Computed values

At the r2SCAN with spin–orbit coupling level, positive charge carriers (holes) in β-gold monoselenide [#12] (remark: The undoped crystal's own electrons and holes change the coefficient by 10 μV/K or more up to 10²⁰ per cm³ at 300 K, up to 10²⁰ at 600 K and up to 10²⁰ at 900 K, and the second set's often at heavier doping and lower temperature too. Those values, of which some even have their sign reversed, hang on the overlap, and on giving electrons and holes the same relaxation time. r2SCAN can close a real gap. HSE06 gives these bands a gap of 0.15 eV) shows a Seebeck coefficient at 300 K and a carrier concentration of 1e+18 cm⁻³ of -24 uV/K, a Seebeck coefficient at 300 K and a carrier concentration of 1e+19 cm⁻³ of -14 uV/K, a Seebeck coefficient at 300 K and a carrier concentration of 1e+20 cm⁻³ of 62 uV/K and a Seebeck coefficient at 300 K and a carrier concentration of 1e+21 cm⁻³ of 38 uV/K. According to r2SCAN with spin–orbit coupling, electron transport in WMo$_3$Se$_8$ [#187] (remark: The undoped crystal's own electrons and holes change the coefficient by 10 μV/K or more up to 10¹⁸ per cm³ at 900 K, and the second set's often at heavier doping and lower temperature too. Those values hang on the gap, and on giving electrons and holes the same relaxation time. r2SCAN usually makes a gap too narrow) has a Seebeck coefficient at 300 K and a carrier concentration of 1e+18 cm⁻³ of -574 uV/K, a Seebeck coefficient at 300 K and a carrier concentration of 1e+19 cm⁻³ of -378 uV/K, a Seebeck coefficient at 300 K and a carrier concentration of 1e+20 cm⁻³ of -192 uV/K and a Seebeck coefficient at 300 K and a carrier concentration of 1e+21 cm⁻³ of -80 uV/K. According to HSE06 with spin–orbit coupling, electron transport in Ag$_2$BO$_2$F [#63] has a Seebeck coefficient at 300 K and a carrier concentration of 1e+18 cm⁻³ of -463 uV/K, a Seebeck coefficient at 300 K and a carrier concentration of 1e+19 cm⁻³ of -268 uV/K, a Seebeck coefficient at 300 K and a carrier concentration of 1e+20 cm⁻³ of -102 uV/K and a Seebeck coefficient at 300 K and a carrier concentration of 1e+21 cm⁻³ of -24 uV/K. According to r2SCAN with spin–orbit coupling, electrons in Pd3P2S8 [P-3m1] has a Seebeck coefficient at 300 K and a carrier concentration of 1e+18 cm⁻³ of -604 uV/K, a Seebeck coefficient at 300 K and a carrier concentration of 1e+19 cm⁻³ of -407 uV/K, a Seebeck coefficient at 300 K and a carrier concentration of 1e+20 cm⁻³ of -219 uV/K and a Seebeck coefficient at 300 K and a carrier concentration of 1e+21 cm⁻³ of -59 uV/K. According to r2SCAN with spin–orbit coupling, holes in orthorhombic YF3 [Pnma] (remark: The holes are so heavy that they may hop rather than move in bands, which the calculation assumes) has a Seebeck coefficient at 300 K and a carrier concentration of 1e+18 cm⁻³ of 830 uV/K, a Seebeck coefficient at 300 K and a carrier concentration of 1e+19 cm⁻³ of 632 uV/K, a Seebeck coefficient at 300 K and a carrier concentration of 1e+20 cm⁻³ of 433 uV/K and a Seebeck coefficient at 300 K and a carrier concentration of 1e+21 cm⁻³ of 236 uV/K. At the HSE06 with spin–orbit coupling level, electron transport in Hg$_3$Te$_2$Cl$_2$ [#199] shows a Seebeck coefficient at 300 K and a carrier concentration of 1e+18 cm⁻³ of -518 uV/K, a Seebeck coefficient at 300 K and a carrier concentration of 1e+19 cm⁻³ of -321 uV/K, a Seebeck coefficient at 300 K and a carrier concentration of 1e+20 cm⁻³ of -140 uV/K and a Seebeck coefficient at 300 K and a carrier concentration of 1e+21 cm⁻³ of -37 uV/K. At the r2SCAN with spin–orbit coupling level, positive charge carriers (holes) in HoWO$_4$Cl [#12] shows a Seebeck coefficient at 300 K and a carrier concentration of 1e+18 cm⁻³ of 718 uV/K, a Seebeck coefficient at 300 K and a carrier concentration of 1e+19 cm⁻³ of 520 uV/K, a Seebeck coefficient at 300 K and a carrier concentration of 1e+20 cm⁻³ of 320 uV/K and a Seebeck coefficient at 300 K and a carrier concentration of 1e+21 cm⁻³ of 110 uV/K. At the r2SCAN with spin–orbit coupling level, electron transport in SrHg$_2$Sn$_2$ [#12] (remark: The undoped crystal's own electrons and holes change the coefficient by 10 μV/K or more up to 10²¹ per cm³ at 300 K, up to 10²¹ at 600 K and up to 10²¹ at 900 K, and the second set's often at heavier doping and lower temperature too. Those values hang on the overlap, and on giving electrons and holes the same relaxation time. r2SCAN can close a real gap) shows a Seebeck coefficient at 300 K and a carrier concentration of 1e+18 cm⁻³ of -3 uV/K, a Seebeck coefficient at 300 K and a carrier concentration of 1e+19 cm⁻³ of -3 uV/K, a Seebeck coefficient at 300 K and a carrier concentration of 1e+20 cm⁻³ of -3 uV/K and a Seebeck coefficient at 300 K and a carrier concentration of 1e+21 cm⁻³ of -3 uV/K. According to HSE06 with spin–orbit coupling, electron transport in Zn$_2$SnSiN$_4$ [#82] has a Seebeck coefficient at 300 K and a carrier concentration of 1e+18 cm⁻³ of -309 uV/K, a Seebeck coefficient at 300 K and a carrier concentration of 1e+19 cm⁻³ of -132 uV/K and a Seebeck coefficient at 300 K and a carrier concentration of 1e+20 cm⁻³ of -36 uV/K. According to HSE06 with spin–orbit coupling, electrons in the conduction band of C10H10LiNO3 [C2, no. 5] has a Seebeck coefficient at 300 K and a carrier concentration of 1e+18 cm⁻³ of -728 uV/K, a Seebeck coefficient at 300 K and a carrier concentration of 1e+19 cm⁻³ of -530 uV/K, a Seebeck coefficient at 300 K and a carrier concentration of 1e+20 cm⁻³ of -330 uV/K and a Seebeck coefficient at 300 K and a carrier concentration of 1e+21 cm⁻³ of -121 uV/K. At the HSE06 with spin–orbit coupling level, positive charge carriers (holes) in WN$_2$ (tungsten dinitride) [#227] shows a Seebeck coefficient at 300 K and a carrier concentration of 1e+18 cm⁻³ of 630 uV/K, a Seebeck coefficient at 300 K and a carrier concentration of 1e+19 cm⁻³ of 431 uV/K, a Seebeck coefficient at 300 K and a carrier concentration of 1e+20 cm⁻³ of 234 uV/K and a Seebeck coefficient at 300 K and a carrier concentration of 1e+21 cm⁻³ of 57 uV/K. According to HSE06 with spin–orbit coupling, electrons in Ba5As2OS [Cmc21] has a Seebeck coefficient at 300 K and a carrier concentration of 1e+18 cm⁻³ of -399 uV/K, a Seebeck coefficient at 300 K and a carrier concentration of 1e+19 cm⁻³ of -211 uV/K and a Seebeck coefficient at 300 K and a carrier concentration of 1e+20 cm⁻³ of -74 uV/K. At the r2SCAN with spin–orbit coupling level, electrons in Ag5PS4Cl2 [Amm2] shows a Seebeck coefficient at 300 K and a carrier concentration of 1e+18 cm⁻³ of -323 uV/K, a Seebeck coefficient at 300 K and a carrier concentration of 1e+19 cm⁻³ of -144 uV/K and a Seebeck coefficient at 300 K and a carrier concentration of 1e+20 cm⁻³ of -39 uV/K. According to HSE06 with spin–orbit coupling, holes in TlSbP2S6 [P21] has a Seebeck coefficient at 300 K and a carrier concentration of 1e+18 cm⁻³ of 656 uV/K, a Seebeck coefficient at 300 K and a carrier concentration of 1e+19 cm⁻³ of 458 uV/K, a Seebeck coefficient at 300 K and a carrier concentration of 1e+20 cm⁻³ of 267 uV/K and a Seebeck coefficient at 300 K and a carrier concentration of 1e+21 cm⁻³ of 89 uV/K. At the HSE06 with spin–orbit coupling level, positive charge carriers (holes) in LaSiO$_3$F [#190] shows a Seebeck coefficient at 300 K and a carrier concentration of 1e+18 cm⁻³ of 689 uV/K, a Seebeck coefficient at 300 K and a carrier concentration of 1e+19 cm⁻³ of 491 uV/K, a Seebeck coefficient at 300 K and a carrier concentration of 1e+20 cm⁻³ of 295 uV/K and a Seebeck coefficient at 300 K and a carrier concentration of 1e+21 cm⁻³ of 118 uV/K. According to r2SCAN with spin–orbit coupling, electrons in SrBi2Ta2O9 [Cmc21] has a Seebeck coefficient at 300 K and a carrier concentration of 1e+18 cm⁻³ of -542 uV/K, a Seebeck coefficient at 300 K and a carrier concentration of 1e+19 cm⁻³ of -344 uV/K, a Seebeck coefficient at 300 K and a carrier concentration of 1e+20 cm⁻³ of -155 uV/K and a Seebeck coefficient at 300 K and a carrier concentration of 1e+21 cm⁻³ of -51 uV/K. At the HSE06 with spin–orbit coupling level, electrons in delafossite AgScO2 [R-3m] shows a Seebeck coefficient at 300 K and a carrier concentration of 1e+18 cm⁻³ of -461 uV/K, a Seebeck coefficient at 300 K and a carrier concentration of 1e+19 cm⁻³ of -266 uV/K, a Seebeck coefficient at 300 K and a carrier concentration of 1e+20 cm⁻³ of -102 uV/K and a Seebeck coefficient at 300 K and a carrier concentration of 1e+21 cm⁻³ of -32 uV/K. According to HSE06 with spin–orbit coupling, electron transport in NbOI$_2$ (niobium oxide diiodide) [#5] has a Seebeck coefficient at 300 K and a carrier concentration of 1e+18 cm⁻³ of -574 uV/K, a Seebeck coefficient at 300 K and a carrier concentration of 1e+19 cm⁻³ of -378 uV/K, a Seebeck coefficient at 300 K and a carrier concentration of 1e+20 cm⁻³ of -200 uV/K and a Seebeck coefficient at 300 K and a carrier concentration of 1e+21 cm⁻³ of -39 uV/K. At the HSE06 with spin–orbit coupling level, electron transport in C$_6$H$_{12}$CaO$_{14}$P$_2$ [#2] shows a Seebeck coefficient at 300 K and a carrier concentration of 1e+18 cm⁻³ of -652 uV/K, a Seebeck coefficient at 300 K and a carrier concentration of 1e+19 cm⁻³ of -453 uV/K, a Seebeck coefficient at 300 K and a carrier concentration of 1e+20 cm⁻³ of -255 uV/K and a Seebeck coefficient at 300 K and a carrier concentration of 1e+21 cm⁻³ of -69 uV/K. At the HSE06 with spin–orbit coupling level, electron transport in SrSnGeO$_5$ [#15] shows a Seebeck coefficient at 300 K and a carrier concentration of 1e+18 cm⁻³ of -358 uV/K, a Seebeck coefficient at 300 K and a carrier concentration of 1e+19 cm⁻³ of -172 uV/K and a Seebeck coefficient at 300 K and a carrier concentration of 1e+20 cm⁻³ of -49 uV/K. According to HSE06 with spin–orbit coupling, positive charge carriers (holes) in wurtz-stannite Ag$_2$CdGeS$_4$ has a Seebeck coefficient at 300 K and a carrier concentration of 1e+18 cm⁻³ of 505 uV/K, a Seebeck coefficient at 300 K and a carrier concentration of 1e+19 cm⁻³ of 311 uV/K, a Seebeck coefficient at 300 K and a carrier concentration of 1e+20 cm⁻³ of 148 uV/K and a Seebeck coefficient at 300 K and a carrier concentration of 1e+21 cm⁻³ of 62 uV/K. According to HSE06 with spin–orbit coupling, electron transport in K$_2$Ag$_4$S$_3$ [#12] has a Seebeck coefficient at 300 K and a carrier concentration of 1e+18 cm⁻³ of -360 uV/K, a Seebeck coefficient at 300 K and a carrier concentration of 1e+19 cm⁻³ of -176 uV/K and a Seebeck coefficient at 300 K and a carrier concentration of 1e+20 cm⁻³ of -55 uV/K. At the r2SCAN with spin–orbit coupling level, positive charge carriers (holes) in dolomite-type SrSn(BO$_3$)$_2$ [#148] shows a Seebeck coefficient at 300 K and a carrier concentration of 1e+18 cm⁻³ of 754 uV/K, a Seebeck coefficient at 300 K and a carrier concentration of 1e+19 cm⁻³ of 556 uV/K, a Seebeck coefficient at 300 K and a carrier concentration of 1e+20 cm⁻³ of 358 uV/K and a Seebeck coefficient at 300 K and a carrier concentration of 1e+21 cm⁻³ of 169 uV/K. According to r2SCAN with spin–orbit coupling, electrons in Ge4SeS3 [P-1] has a Seebeck coefficient at 300 K and a carrier concentration of 1e+18 cm⁻³ of -526 uV/K, a Seebeck coefficient at 300 K and a carrier concentration of 1e+19 cm⁻³ of -336 uV/K, a Seebeck coefficient at 300 K and a carrier concentration of 1e+20 cm⁻³ of -180 uV/K and a Seebeck coefficient at 300 K and a carrier concentration of 1e+21 cm⁻³ of -50 uV/K.